Computed values

r2SCAN with HSE06 band edges gives Hg$_\text{Sr}$ in SrHg$_{2}$O$_{2}$Cl$_{2}$ (space group P2$_{1}$/c) (chemical potential limit: equilibrium with host decomposition phases) a midgap formation energy of 1.02 eV. r2SCAN with HSE06 band edges predicts that Nb$_\text{Ti}$ in La$_{2}$ZnTiO$_{6}$ (lanthanum zinc titanate) (space group P2$_{1}$/c) (Δμ at the growth limit of lowest defect ΔH$_{f}$) (remark: further charges may be stable) has a midgap formation energy of -0.36 eV. r2SCAN with HSE06 band edges predicts that Ti on Nb's site in ilmenite-type LiNbO3 (space group R-3) (in the growth that favours it most) has a midgap formation energy of 0.51 eV. r2SCAN with HSE06 band edges predicts that N$_\text{O}$ in La$_{2}$Ta$_{3}$O$_{8}$S$_{2}$ (space group Pnnm) (4g site at (0.13, 0.55, 0), under growth conditions most favorable to the defect) (remark: further charges may be stable) has a midgap formation energy of 0.09 eV. r2SCAN with HSE06 band edges predicts that Li$_\text{i}$ in NiAs-type barium oxide (space group P6$_{3}$/mmc) (Δμ at the growth limit of lowest defect ΔH$_{f}$) has a midgap formation energy of 0.30 eV. r2SCAN with HSE06 band edges predicts that Ti$_\text{Nb}$ in fergusonite lutetium niobate (Δμ at the growth limit of lowest defect ΔH$_{f}$) has a midgap formation energy of -0.01 eV. r2SCAN+rVV10 with HSE06 band edges predicts that Bi on Mo's site in 2H-MoS2 (space group P63/mmc) (in the growth that favours it most) has a midgap formation energy of 4.21 eV. r2SCAN with HSE06 band edges gives Si$_\text{V}$ in Sr$_{2}$VN$_{3}$ (strontium vanadium nitride) (space group C2/c) (Δμ at the growth limit of lowest defect ΔH$_{f}$) a midgap formation energy of 0.28 eV. r2SCAN with HSE06 band edges predicts that Sb$_\text{Sn}$ in Hf$_{3}$SnO$_{8}$ (hafnium tin oxide) (space group P2) (Δμ at the growth limit of lowest defect ΔH$_{f}$) has a midgap formation energy of -0.45 eV. r2SCAN with HSE06 band edges predicts that Al$_\text{Hf}$ in CaBi$_{2}$HfO$_{6}$ (calcium bismuth hafnium oxide) (space group R3) (Δμ at the growth limit of lowest defect ΔH$_{f}$) has a midgap formation energy of 0.18 eV. r2SCAN with HSE06 band edges gives W$_\text{Bi}$ in Sr$_{2}$BiScO$_{6}$ (strontium bismuth scandium oxide) (space group P2$_{1}$/c) (Δμ at the growth limit of lowest defect ΔH$_{f}$) a midgap formation energy of -0.90 eV. r2SCAN with HSE06 band edges gives W$_\text{Sb}$ in ZnSb$_{2}$O$_{6}$ (zinc antimonate) (space group P4$_{2}$/mnm) (Δμ at the growth limit of lowest defect ΔH$_{f}$) (remark: further charges may be stable) a midgap formation energy of -0.73 eV. r2SCAN with HSE06 band edges predicts that V on Zn's site in ZnO (space group P63mc) (site 2b at 1/3 2/3 0.83, in the growth that favours it most) (remark: further charges may be stable) has a midgap formation energy of -1.05 eV. r2SCAN with HSE06 band edges gives Al$_\text{Ga}$ in α-gallium oxide (space group R-3c) (Δμ at the growth limit of lowest defect ΔH$_{f}$) a midgap formation energy of 0.11 eV. r2SCAN with HSE06 band edges gives W$_\text{Ta}$ in alumotantite (aluminum tantalate) (Δμ at the growth limit of lowest defect ΔH$_{f}$) a midgap formation energy of -0.44 eV. r2SCAN with HSE06 band edges gives Li$_\text{Mg}$ in corundum-type Mg$_{4}$Ta$_{2}$O$_{9}$ (4d (1/3, 2/3, z) with z = 0.31, growth limit where the defect's ΔH$_{f}$ is lowest) a midgap formation energy of 0.11 eV.